DFT results

At the r2SCAN+rVV10 level, P21/c ZrO₂ with 6.25% of the cations replaced by Ca, charge-balanced by O vacancies at 3.12% site concentration (in-plane lattice fixed to the polar phase's (001) plane at -2% biaxial strain, most stable orientation of this phase, one Zr₃₀Ca₂O₆₂ special quasirandom structure) (remark: the monoclinic phase is strongly distorted) shows a mean bond length of Ca of 2.250 Å.

According to r2SCAN+rVV10, a (110) superlattice of perovskite CaTiO3 and CaZrO3 (1 and 1 cation planes in turn, stress-free, space group P21/c) (remark: not checked against measurements) has a mean bond length of Ca of 2.433 Å, a shortest bond of Ca of 2.297 Å, an effective coordination number of Ca of 6.6, a largest displacement of Ca from its ideal site of 0.32 Å, a mean bond length of Zr of 2.083 Å and a shortest bond of Zr of 2.069 Å.